Computed values

compound  space group  theory  result
MgRhPtAl  No. 216  r²SCAN  volume 14 Å³/atom
La2NiFeO6  C2/m  r²SCAN+U  density 6.88 g/cm³
Zr6PtP2  No. 189  r²SCAN  volume 19 Å³/atom
MoAl3  No. 12  r²SCAN  bulk modulus 148 GPa